compound	case	theory	remark	result
transition state for gas-phase oxidative addition of N₂H₄ to MoCl₄ to give Mo(NH₂)₂Cl₄	step 2 of the 2-step triplet mechanism	ωB97X-D3(BJ)	-	imaginary frequency ν‡ (absolute value) 1016 cm-1; Hirshfeld charge of the first reactant fragment -0.21 e; net spin population on the first reactant fragment 1.45
transition state of the gas-phase oxidative addition Rh(acac) + SiH2Cl2 → RhH(SiHCl2)(acac)	singlet path, step 2 of 2; acac: acetylacetonate	ωB97X-D3(BJ)	-	imaginary frequency ν‡ (absolute value) 56 cm-1; r(Rh–Cl) for the extra bond linking the two reactants 2.44 Å; Mayer bond index of the additional Rh–Cl bond joining the two reactants 0.40; Hirshfeld charge of the first reactant fragment -0.03 e
the transition state of the gas-phase oxidative addition CuCl + N2H4 → Cu(NH2)2Cl	singlet path	ωB97X-D3(BJ)	spin-contaminated	imaginary frequency ν‡ (absolute value) 489 cm-1; Hirshfeld charge of the first reactant fragment -0.01 e; magnitude of the net spin population on the first reactant's atoms 0.35
transition state of the gas-phase protolysis WH2Cp2 + HI → WH2CpI + CpH	singlet pathway	ωB97X-D3(BJ)	-	imaginary frequency ν‡ (absolute value) 336 cm-1; r(W–H) for the extra bond linking the two reactants 2.35 Å; Mayer bond index of the additional W–H bond joining the two reactants 0.14; Hirshfeld charge of the first reactant fragment 0.57 e
transition state of the gas-phase oxidative addition Rh(acac) + H2O → RhH(acac)(OH)	singlet path; acac: acetylacetonate	ωB97X-D3(BJ)	-	imaginary frequency ν‡ (absolute value) 1063 cm-1; Hirshfeld charge of the first reactant fragment 0.19 e
transition state of the gas-phase oxidative addition Ir(acac)(CO)2 + N2H4 → Ir(acac)(NH2)2(CO)2	singlet path; acac: acetylacetonate	ωB97X-D3(BJ)	spin-contaminated	imaginary frequency ν‡ (absolute value) 671 cm-1; Hirshfeld charge of the first reactant fragment -0.10 e; magnitude of the net spin population on the first reactant's atoms 0.36
B(CH₃)₃ + Zn(C₂H₅)₂ → B(CH₂CH₃)(CH₃)₂ + Zn(C₂H₅)(CH₃) ligand-exchange transition state in the gas phase	step 2 of 2 on the singlet surface	ωB97X-D3(BJ)	-	imaginary frequency ν‡ (absolute value) 220 cm-1; r(B–Zn) for the extra bond linking the two reactants 2.27 Å; Mayer bond index of the additional B–Zn bond joining the two reactants 0.15; Hirshfeld charge of the first reactant fragment -0.21 e
the transition state of the gas-phase ligand exchange RhCl3 + Si2H6 → RhHCl2 + SiH3SiH2Cl	triplet path	ωB97X-D3(BJ)	-	imaginary frequency ν‡ (absolute value) 112 cm-1; r(Rh–Si) for the extra bond linking the two reactants 2.57 Å; Mayer bond index of the additional Rh–Si bond joining the two reactants 0.46; Hirshfeld charge of the first reactant fragment -0.12 e; net spin population on the first reactant fragment 2.03